According to r2SCAN, YTlSe2 in R-3m has an εs of 21.7.
According to HSE06, Sc6Bi2SbS3 in C2/m (+0.8% uniaxial strain along [010]) has an electronic DOS in a window of about ±0.4 eV centered on the Fermi energy of 0.380 states/eV per atom, a strain energy of 0.467 meV atom⁻¹ and a σ_uniaxial (tensile > 0) of 0.867 GPa.